With PBEsol on HSE06 geometries, we obtain for N on O's site next to interstitial H in monoclinic HfO2 (P21/c) (charge -1, spin 1/2, on the O site with 3 Hf at a mean 2.08 Å, about C1 symmetry, nucleus: Hf with 7 O at 2.02 to 2.26 Å, 3.31 Å from the atom with the most spin) (remark: this charge is never the stable one) a Voronoi spin population of the atom of 0.071 electrons. With PBEsol on HSE06 geometries, we obtain for a zinc substitutional next to a tin substitutional in diamond cubic Si (charge -1, spin 1/2, about C3v symmetry, nucleus: Sn with 3 Si at 2.53 to 2.54 Å and 1 Zn at 2.66 Å, part of the defect and with the most spin) a Voronoi spin population of the atom of 0.228 electrons. Calculations on Si on N's site next to a vacancy of N in beta-Si3N4 (P63/m) (charge -3, spin 1/2, on the N site with 3 Si at a mean 1.74 Å and the N site with 3 Si at a mean 1.74 Å, about C1 symmetry, nucleus: Si with 3 N at 1.74 to 1.79 Å and 1 Si at 2.20 Å, 4.74 Å from the atom with the most spin) with DFT-HSE06 yield a Voronoi spin population of the atom of 0.046 electrons, an integrated s spin density inside the atomic PAW sphere of 0.012 electrons, a p-projected spin magnetization within the atom's PAW sphere of 0.011 electrons and a Nd↑ − Nd↓ in the atom's PAW sphere of 0.001 electrons. With r²SCAN on HSE06 geometries, we obtain for Ge on Si's site next to a vacancy of C in 4H-SiC (P63mc) (4H polytype, charge +1, spin 1/2, on the hexagonal site of Si and the quasi-cubic site of C, about Cs symmetry, nucleus: C with 4 Si at 1.86 to 1.89 Å, 1.86 Å from the atom with the most spin, mean of 2 alike) a Voronoi spin population of the atom of 0.026 electrons.